Simulation summary

| Compound | Symmetry | System | Functional | Remark | Result |
|---|---|---|---|---|---|
| monoclinic MoSe$_8$TiZr$_2$ | C2/m, No. 12 | - | rVV10 | - | theoretical band gap E$_g$ 0.00 eV |
| rhombohedral Ag$_3$AuIn | R3m, No. 160 | - | DFT (LDA) | doubtful: it includes the strain energy of another functional's geometry | formation enthalpy 0.03 eV atom⁻¹ |
| tetragonal Cu$_2$NiZn$_3$ | P4/mmm, No. 123 | (110) facet, 3.7 Å slab | DFT (LDA) | - | surface formation energy 2.25 J/m² |
| NaRhSe2 | R-3m | (11-20) surface, 5.7 Å film | hybrid DFT (HSE06) | doubtful | work function 4.58 eV |
| cubic IrSbTe | P2$_1$3, No. 198 | (001) facet, 9.6 Å slab | DFT (r2SCAN) | - | electron affinity (EA) 4.63 eV |
| Au$_2$MgMn | - | (110)-oriented slab, ~9 Å thick | DFT (r2SCAN) | - | average DOS within approximately ±0.2 eV of the Fermi level 0.414 states/eV per atom; spin polarisation of the electronic states near the Fermi level -20.47 %; largest local magnetic moment (spin contribution) 4.435 μB |
| covellite CuS | - | $\mathrm{v_{Cu}}^{×}$ defect (3-fold site), 36-atom supercell, S-rich conditions | TM | doubtful: it includes the strain energy of another functional's geometry | defect formation enthalpy ΔH$_f$ 0.30 eV |
| hexagonal Cl$_3$CoK | P6$_3$/mmc, No. 194 | (10-10) facet, 5.9 Å slab | hybrid DFT (HSE06) | - | ⟨d$_{NN}$⟩ 2.588 Å; slab thickness between the outermost nuclei 3.815 Å; smallest interatomic separation 2.429 Å |